Task: estimate the r²SCAN result for MgInGa (Amm2).
Answer: minimum Mg–Ga interatomic distance 2.97 Å, minimum Mg–In interatomic distance 3.03 Å and minimum In–Ga interatomic distance 3.05 Å

Q: What does r2SCAN+rVV10 give for TlSr$_{2}$PuBr$_{8}$ (P2/m)?
A: The minimum Pu–Br interatomic distance is 2.85 Å, the minimum Sr–Br interatomic distance is 2.98 Å and the minimum Tl–Br interatomic distance is 3.17 Å.

Task: estimate the r²SCAN result for SrCu$_{4}$S$_{3}$ (Cmcm).
Answer: minimum Cu–S interatomic distance 2.25 Å and minimum Sr–S interatomic distance 3.06 Å

Q: What does r²SCAN give for ZnIrTaO6 (P42nm)?
A: The minimum Ir–O interatomic distance is 1.91 Å, the minimum Ta–O interatomic distance is 1.97 Å and the minimum Zn–O interatomic distance is 2.03 Å.

Q: What does r²SCAN give for LaIr2Sn2 (P4/nmm)?
A: The minimum Ir–Sn interatomic distance is 2.59 Å and the minimum La–Ir interatomic distance is 3.42 Å.

Q: What does r2SCAN+rVV10 give for FrAuI$_{2}$Cl (I4/mmm)?
A: The minimum Au–Cl interatomic distance is 2.32 Å, the minimum Au–I interatomic distance is 2.68 Å and the minimum Fr–I interatomic distance is 4.04 Å.

Q: What does r²SCAN give for Sc$_{4}$Ag$_{2}$ZnGa (R$\bar{3}$m)?
A: The minimum Sc–Ag interatomic distance is 2.88 Å, the minimum Sc–Ga interatomic distance is 2.93 Å and the minimum Sc–Zn interatomic distance is 2.93 Å.

Task: estimate the r²SCAN result for NbIrIn (P$\bar{6}$2m).
Answer: minimum Ir–In interatomic distance 2.73 Å and minimum Nb–Ir interatomic distance 2.87 Å

Task: estimate the r2SCAN+rVV10 result for Y8As3Se4 (C2/m).
Answer: minimum Y–As interatomic distance 2.82 Å and minimum Y–Se interatomic distance 2.86 Å

Q: What does r²SCAN give for La$_{5}$InGa$_{2}$ (I4/mcm)?
A: The nearest-neighbour spacing d(Ga–Ga) is 2.70 Å, the minimum La–Ga interatomic distance is 3.26 Å and the minimum La–In interatomic distance is 3.42 Å.

Task: estimate the r²SCAN result for Ta$_{4}$Nb$_{3}$W (Pmna).
Answer: nearest-neighbour spacing d(Ta–Ta) 2.82 Å, minimum Ta–W interatomic distance 2.82 Å, minimum Ta–Nb interatomic distance 2.83 Å and nearest-neighbour spacing d(Nb–Nb) 2.86 Å

Q: What does r²SCAN give for CaLa (P4/nmm)?
A: The nearest-neighbour spacing d(La–La) is 3.71 Å and the nearest-neighbour spacing d(Ca–Ca) is 3.84 Å.